DFT results

DFT (r2SCAN) gives Sc3C2Cl in P6_3/mmc, hexagonal a mean atomic volume of 15 Å^3/atom. DFT (r2SCAN) gives Na2Ta8C9 in R-3m a mean atomic volume of 13 Å^3/atom. DFT (r2SCAN) gives Zr3TiWMnGe3 in Immm, orthorhombic a mean atomic volume of 18 Å^3/atom. r²SCAN+rVV10 predicts that Tb3AsSe3 in I4_132, cubic has a mean atomic volume of 28 Å^3/atom.